Calculated properties

compound	symmetry	case	method	remark	result
TaN	P6̄m2	I diffusing interstitially, stable configuration: substitutional I on the N sublattice plus the ejected N atom	RPBE on rescaled r2SCAN geometries	not checked against measurements; the small cell strains the interstitial, raising its energy; the small cell strains the saddle, raising its energy; a lower path may have been missed	3D migration energy barrier E_m without zero-point correction 6.67 eV; ZPE-corrected 3D migration barrier (ZPE from r2SCAN) 6.66 eV
4H-SiC	P6₃mc	C on the Si site neighboring C on the Si site, charge-state-specific ground-state geometry	DD-r2SCAN	the pair may not be bound; not checked against measurements	minimum principal component of the elastic dipole tensor for q = 0 (positive = expansive) -29.5 eV; P_2 (q = 0), elastic dipole tensor eigenvalue with P_1 ≤ P_2 ≤ P_3 (positive for expansion) -28.1 eV; largest principal value of the elastic dipole tensor in charge state 0 (positive for lattice expansion) -27.2 eV
NiSi₂	Fm3̄m	O diffusing interstitially	DFT (r2SCAN)	not checked against measurements	3D migration energy barrier E_m without zero-point correction 0.96 eV; activation barrier for 3D migration including zero-point vibrational energy 0.92 eV
reaction ZrCp2Cl2* → ZrCpCl2* + (Cp)* on Al-terminated D023-ZrAl3(110)	-	-	r2SCAN+rVV10//rev-vdW-DF2	this method puts whole depositions too far uphill	Δ_rE for separately adsorbed species -0.57 eV
Nb2N	P-31m	interstitial Cl, Cl takes a site of N and pushes that atom out, under 1 bar each of HCl and H2, if no compound forms	PBEsol on rescaled r2SCAN geometries	not checked against measurements; the lowest interstitial has a host atom off its site, which may take a high barrier to reach; in the undisturbed crystal it would dissolve less, bind to vacancies more strongly and perhaps move faster	log10 of the chlorine solubility (atoms per host atom) at 100 °C -64.3; log10 of the chlorine solubility (atoms per host atom) at 400 °C -38.0; log10 of the chlorine solubility (atoms per host atom) at 800 °C -25.7
zinc blende GaAs	-	vacancy on the Ga sublattice neighboring a Sn-for-Ga substitution, charge 0, spin 1, about Cs symmetry, nucleus: Ga with 4 As at 2.44 to 2.47 Å, 2.44 Å from the atom with the most spin	hybrid DFT (HSE06)	probably depends on the cell's size	spin density integrated over the atom's Voronoi cell 0.009 electrons; s-orbital spin population in the atom's PAW sphere -0.003 electrons; site-projected net spin of p character (PAW sphere) 0.001 electrons; integrated d spin density inside the atomic PAW sphere 0.007 electrons
cleavage of hydrogen from surface-bound CH₃NCH₂, with CH₂NCH₂ and H both staying adsorbed, on Ni₂Al₃(101̄1) terminated by aluminum	-	-	harmonic transition-state theory on RPBE//rev-vdW-DF2	-	log10(k_1/s⁻¹), forward step, T = 200 °C 5.6; log10(k_1/s⁻¹), forward step, T = 300 °C 6.9; log10(k_1/s⁻¹), forward step, T = 400 °C 7.8; log10 of the reverse rate coefficient in s⁻¹ per surface site at 300 °C, for unit coverages of the reacting species 7.9; log10 of the probability of reaction per surface impingement from the gas at 300 °C 0.0
monoclinic (P21/c) HfO2 with Sc on 3.12% of the cation sites and P on 3.12% of the cation sites	-	stress-free, one quasi-random Hf30ScPO64 cell	DFT (LDA)	not checked against measurements	relative energy with respect to the ferroelectric Pca2_1 phase -46.3 meV per formula unit
Ni	Fm3̄m	sheared along [11̄0] on (111), cell otherwise free to relax	DFT (r2SCAN)	the same calculation in PBEsol missed its lab check	ideal shear strength (first maximum of the true stress) 7.46 GPa
ZnGaInO₄	P2/m	vacancy on the In sublattice neighboring a N-for-O substitution, Ga and Zn ordered in rows, charge -1, spin 1/2, on the In site with 6 O at a mean 2.19 Å and the O site with 1 Ga and 3 In at a mean 2.15 Å, about C1 symmetry, nucleus: In with 5 O at 2.03 to 2.18 Å, 3.34 Å from the atom with the most spin	DD-PBE0 on HSE06 geometries	this charge is never the stable one	¹¹⁵In nuclear quadrupole coupling constant 374 MHz; spin density integrated over the atom's Voronoi cell 0.004 electrons
aqueous [TeO₂F₄]²⁻/[TeOF₄]²⁻ couple (2 H⁺ and 2 e⁻ consumed, H₂O released)	-	-	DLPNO-CCSD(T)/CBS//B3LYP-D4 plus ωB97M-V/SMD solvation with no outer waters	the same calculation in ωB97M-V/SMD missed its lab check; the method's mean absolute error on like measurements is 0.29 V	standard reduction potential vs. SHE 1.05 V
clean (100) facet of MgO	-	ordered monolayer of the sulfonic acid C10H5F17O3S (R-SO3H → RSO3* + H*, R = 1H,1H,2H,2H-perfluorodecyl, H* on a surface anion), 2-molecule cell, 3.25 molecules/nm²	BEEF-vdW on rev-vdW-DF2 geometries	this kind of calculation missed its lab check; such changes were mostly too negative	coating-induced work function change Δφ from the vacuum level shift under flat-band conditions 1.76 eV
HfO₂(1̄11) (monoclinic, clean surface)	-	Al atom (bonded to O and 2 C, and to O of the surface) of intact adsorbed AlMe2(OiPr), surface coverage 0.76 nm⁻²	r2SCAN ΔSCF on r2SCAN+rVV10 geometries	its lab check passed, but had no case like this; its calibration, in a metal, may not carry over	Al 2p3/2 binding energy (referenced to the vacuum level of the adsorbate-free surface, calibrated to one measured line) 78.27 eV
α-Al₂O₃	R3̄c	Zn-for-Al substitution neighboring a C-for-Al substitution, charge +1, spin 1/2, about C1 symmetry, nucleus: Zn with 5 O at 1.93 to 2.14 Å, part of the defect, 1.94 Å from the atom with the most spin	PBEsol on HSE06 geometries	the isotropic part lacks core polarization	isotropic hyperfine coupling constant of ⁶⁷Zn -19.9 MHz; axial component (A∥ − A_iso)/2 of the ⁶⁷Zn hyperfine tensor 7.69 MHz
the reactant complex of the gas-phase protolysis MoOCl3 + (CH3)3CNH2 → MoO((CH3)3CNH)Cl2 + HCl	-	doublet	r2SCAN-D4//ωB97X-D3(BJ)	not checked against measurements	ΔH(298 K) relative to separated reactants -139.5 kJ/mol
reaction HiPr-amd* → iPr-amd* + H* on Al/Cu-terminated θ-CuAl2(101)	-	HiPr-amd: N,N'-diisopropylacetamidine, iPr-amd: N,N'-diisopropylacetamidinate	RPBE//rev-vdW-DF2	not checked against measurements	Δ_rE for separately adsorbed species 0.06 eV
surface reaction SiI₃_ads → SiI₂_ads + I_ads on C54-type TiSi₂(131) terminated by both Si and Ti atoms (axis convention a < b < c)	-	-	r2SCAN+rVV10//rev-vdW-DF2	the same calculation in rev-vdW-DF2 missed its lab check	E_a from the adsorbed reactant 0.05 eV
In-Ga-O in the amorphous phase (In:Ga at. ratio 1:1)	-	O atom (bonded to 4 In at 2.11 to 2.37 Å), quenched, defect-free, sample ID 6	r2SCAN with semicore states	such values missed their lab check; a learned potential made the glass	¹⁷O quadrupolar coupling constant C_Q -2.02 MHz
Ir	Fm3̄m	brittle cleavage along a (111) sheet of W solutes occupying Ir lattice sites, 3.91 W atoms/nm² (1 per 4 primitive surface cells), charge-neutral supercell, cleaved between atomic layers 2.22 Å apart	PBEsol on rescaled r2SCAN geometries	not checked against measurements	rigid ΔW_sep per W atom (doped minus pure crystal) 0.58 eV; rigid-block cohesive strength estimated at the separation of maximum traction in r2SCAN 46.4 GPa; peak traction change Δσ_max/σ_max,0 relative to the pure crystal (estimated at the r²SCAN peak opening) 3.8 %
ZB InP	-	Ga-for-P substitution, charge -1, spin 1/2, about C1 symmetry, nucleus: In with 3 P at 2.55 to 2.58 Å and 1 Ga at 2.68 Å, 2.68 Å from the atom with the most spin	r2SCAN on HSE06 geometries	-	spin density integrated over the atom's Voronoi cell 0.192 electrons
(110)-oriented molybdenum with 7.2 × 10¹⁴ fluorine atoms/cm² added to its bare surface	-	recoil ejection of F from the surface, 5.733 eV primary knock-on atom F in the topmost position, 3 F–Mo bonds to the slab, directed along the normal toward vacuum, 0.84 nm² cell, 0 K, one simulation	r2SCAN molecular dynamics	may be off, as the trajectory didn't conserve energy well; the fragment may still share charge with the slab where its flight was stopped	spin moment inside the atomic spheres of the fluorine at 7.24 fs 0.00 Bohr magnetons; spin moment inside the atomic spheres of the fluorine at 15.45 fs 0.00 Bohr magnetons; spin moment inside the atomic spheres of the fluorine at 23.52 fs 0.00 Bohr magnetons; spin moment inside the atomic spheres of the fluorine at 35.17 fs 0.00 Bohr magnetons
reaction HCHO* → HCO* + H* on Ru(0001) precovered with 1.3 DMBD per nm²	-	1.59 nm² cell, dmbd: 2,3-dimethylbutadiene	harmonic transition-state theory on RPBE//rev-vdW-DF2	an adsorbed state may be short-lived	log10 of the reverse rate coefficient in s⁻¹ per surface site at 300 °C, for unit coverages of the reacting species 8.0
(100)-oriented Si₀.₅Ge₀.₅ with every surface dimer passivated as Si–OH and Ge–H, on alternate sides of the dimer row	-	etch step (*GeH)(*Si)2Si(OH) + HF(g) + H2O(g) → (*GeH)(*Si)SiF(OH) + *SiH + H2O(g) (HF breaking the Si-Si back bond, with H2O as the proton's relay), initial coordination shell of Si: O at 1.66 Å, two Si at 2.35 and 2.36 Å, Ge at 2.47 Å, rupture of the 2.35 Å bond, supercell area 1.22 nm²	rev-vdW-DF2//r2SCAN+rVV10	not checked against measurements; one random arrangement of the alloy; other bonds change too	reaction energy ΔE_r (free reactants → free products) -0.63 eV; reaction energy before product desorption (relative to isolated reactants) -1.07 eV
BP	F4̄3m	tensile loading in the [100] direction, uniaxial stress state	DFT (r2SCAN)	-	ε_trans (⊥ load, ⊥ [010]) at ε_axial = +15% -1.3 %; ε_trans (⊥ load, ⊥ [010]) at ε_axial = +17.5% -1.2 %; ε_trans (⊥ load, ⊥ [010]) at ε_axial = +20% -1.2 %; ε_trans (⊥ load, ⊥ [010]) at ε_axial = +22.5% -1.0 %; ε_trans (⊥ load, ⊥ [010]) at ε_axial = +25% -0.8 %; ε_trans (⊥ load, ⊥ [010]) at ε_axial = +27.5% -0.6 %